{"formula": "CsScBr4", "sg": "P21/c", "xc": "r2SCAN, from the elastic constants", "vL (polycrystal) [km s⁻¹]": 2.02, "S-wave velocity VS of the polycrystalline aggregate [km s⁻¹]": 1.19, "Debye temperature (TD) derived from the elastic tensor [K]": 114}
{"formula": "Pd₃Pt₅Se₈ (palladium platinum selenide)", "sg": "#81", "xc": "r2SCAN, from the elastic constants", "vL (polycrystal) [km s⁻¹]": 4.09, "S-wave velocity VS of the polycrystalline aggregate [km s⁻¹]": 1.84, "Debye temperature (TD) derived from the elastic tensor [K]": 225}
{"formula": "KNa₅AlAs₃ (potassium sodium aluminum arsenide)", "sg": "#2", "xc": "r2SCAN, from the elastic constants", "vL (polycrystal) [km s⁻¹]": 4.19, "S-wave velocity VS of the polycrystalline aggregate [km s⁻¹]": 2.47, "Debye temperature (TD) derived from the elastic tensor [K]": 276}
{"formula": "Cs5SnP3", "sg": "P21/c", "xc": "r2SCAN, from the elastic constants", "vL (polycrystal) [km s⁻¹]": 2.52, "S-wave velocity VS of the polycrystalline aggregate [km s⁻¹]": 1.32, "Debye temperature (TD) derived from the elastic tensor [K]": 128}
{"formula": "CdCsRbSnTe₄", "sg": "#43", "xc": "r2SCAN+rVV10, from the elastic constants", "vL (polycrystal) [km s⁻¹]": 2.08, "S-wave velocity VS of the polycrystalline aggregate [km s⁻¹]": 1.06, "Debye temperature (TD) derived from the elastic tensor [K]": 101}
{"formula": "AsCd₂In₆P₉Sn₂", "sg": "#3", "xc": "r2SCAN+rVV10, from the elastic constants", "vL (polycrystal) [km s⁻¹]": 4.78, "S-wave velocity VS of the polycrystalline aggregate [km s⁻¹]": 2.57, "Debye temperature (TD) derived from the elastic tensor [K]": 287}
{"formula": "ScAlO₃ (scandium aluminum oxide)", "sg": "#12", "xc": "r2SCAN, from the elastic constants", "vL (polycrystal) [km s⁻¹]": 8.94, "S-wave velocity VS of the polycrystalline aggregate [km s⁻¹]": 4.90, "Debye temperature (TD) derived from the elastic tensor [K]": 720, "expt.": "ScAlO3 (Pnma): longitudinal speed of sound 9.25 km/s (polycrystal, bulk density 4.15 g/cm3); ScAlO3 (perovskite, Pnma): transverse speed of sound 5.72 km/s (isotropic aggregate)"}
{"formula": "Na2TaNbO4", "sg": "P-3m1", "xc": "r2SCAN, from the elastic constants", "vL (polycrystal) [km s⁻¹]": 6.62, "S-wave velocity VS of the polycrystalline aggregate [km s⁻¹]": 3.97, "Debye temperature (TD) derived from the elastic tensor [K]": 585}